Calculated properties

r²SCAN run on CaAgF4 (space group I4/mcm) finished: average on-site force constant of Ag = 227 N/m, average on-site force constant of Ca = 129 N/m, average on-site force constant of F = 94 N/m
r²SCAN run on orthorhombic Cu3AsS4 finished: average on-site force constant of Cu = 70 N/m, average on-site force constant of As = 218 N/m, average on-site force constant of S = 139 N/m
r²SCAN run on stannite copper manganese tin sulfide finished: average on-site force constant of Cu = 58 N/m, average on-site force constant of Mn = 105 N/m, average on-site force constant of Sn = 204 N/m, average on-site force constant of S = 139 N/m
r2SCAN+U run on Ba3 Fe2 O9 W1 (space group P-3m1) finished: average on-site force constant of Ba = 123 N/m, average on-site force constant of Fe = 212 N/m, average on-site force constant of W = 587 N/m, average on-site force constant of O = 174 N/m
r²SCAN run on CdSeO4·H2O (space group P21/c) finished: average on-site force constant of Cd = 131 N/m, average on-site force constant of H = 247 N/m, average on-site force constant of Se = 935 N/m, average on-site force constant of O = 317 N/m
r2SCAN+U run on Sr3Cr2Ge3O12 garnet finished: average on-site force constant of Sr = 165 N/m, average on-site force constant of Cr = 314 N/m, average on-site force constant of Ge = 537 N/m, average on-site force constant of O = 232 N/m
r2SCAN+rVV10 run on As2 Sr2 Zn1 (space group Cmc21) finished: average on-site force constant of Sr = 82 N/m, average on-site force constant of Zn = 67 N/m, average on-site force constant of As = 99 N/m
r²SCAN run on BaMn2P2 (space group I4/mmm) finished: average on-site force constant of Ba = 49 N/m, average on-site force constant of Mn = 126 N/m, average on-site force constant of P = 121 N/m
r2SCAN+U+rVV10 run on Cl6 Fr2 V1 (space group I4/mmm) finished: average on-site force constant of Fr = 33 N/m, average on-site force constant of V = 214 N/m, average on-site force constant of Cl = 72 N/m
r2SCAN+rVV10 run on Cu1 F1 O2 (space group C2221) finished: average on-site force constant of Cu = 275 N/m, average on-site force constant of O = 326 N/m, average on-site force constant of F = 133 N/m
r2SCAN+U run on Ca1 Mn1 O6 Ru1 (space group P312) finished: average on-site force constant of Ca = 90 N/m, average on-site force constant of Mn = 373 N/m, average on-site force constant of Ru = 534 N/m, average on-site force constant of O = 199 N/m
r²SCAN run on divanadium phosphide (V2P) (space group Pnma) finished: average on-site force constant of V = 198 N/m, average on-site force constant of P = 251 N/m
r²SCAN run on Mg1 O4 Ru1 (space group P21/c) finished: average on-site force constant of Mg = 154 N/m, average on-site force constant of Ru = 524 N/m, average on-site force constant of O = 215 N/m
r2SCAN+U run on nickel metavanadate (NiV2O6) (space group C2/m) finished: average on-site force constant of Ni = 152 N/m, average on-site force constant of V = 640 N/m, average on-site force constant of O = 255 N/m
r²SCAN run on Mg9 Si5 (space group P63/m) finished: average on-site force constant of Mg = 68 N/m, average on-site force constant of Si = 106 N/m
r²SCAN run on calcium carbonate-IIIb finished: average on-site force constant of Ca = 125 N/m, average on-site force constant of C = 907 N/m, average on-site force constant of O = 392 N/m
r²SCAN run on InSe2O5F (space group C2221) finished: average on-site force constant of In = 275 N/m, average on-site force constant of Se = 522 N/m, average on-site force constant of O = 236 N/m, average on-site force constant of F = 101 N/m
r²SCAN run on antiperovskite Ti3InC (space group Pm-3m) finished: average on-site force constant of Ti = 180 N/m, average on-site force constant of In = 132 N/m, average on-site force constant of C = 240 N/m
r2SCAN+rVV10 run on Se1 Ta2 (space group P4/nmm) finished: average on-site force constant of Ta = 216 N/m, average on-site force constant of Se = 132 N/m
r²SCAN run on Hf1 O6 Sr1 Te1 (space group P-31c) finished: average on-site force constant of Sr = 93 N/m, average on-site force constant of Hf = 394 N/m, average on-site force constant of Te = 756 N/m, average on-site force constant of O = 227 N/m
r²SCAN run on As1 Co1 Fe1 (space group P-62m) finished: average on-site force constant of Fe = 95 N/m, average on-site force constant of Co = 169 N/m, average on-site force constant of As = 211 N/m
r²SCAN run on CaCo2Ga3 (space group Cmcm) finished: average on-site force constant of Ca = 58 N/m, average on-site force constant of Co = 141 N/m, average on-site force constant of Ga = 124 N/m
r²SCAN run on Cu1 Ge1 Ho3 S7 (space group P63) finished: average on-site force constant of Ho = 115 N/m, average on-site force constant of Cu = 113 N/m, average on-site force constant of Ge = 272 N/m, average on-site force constant of S = 137 N/m
r2SCAN+rVV10 run on Cs2 Li1 Nb1 S4 (space group P-1) finished: average on-site force constant of Cs = 28 N/m, average on-site force constant of Li = 42 N/m, average on-site force constant of Nb = 428 N/m, average on-site force constant of S = 122 N/m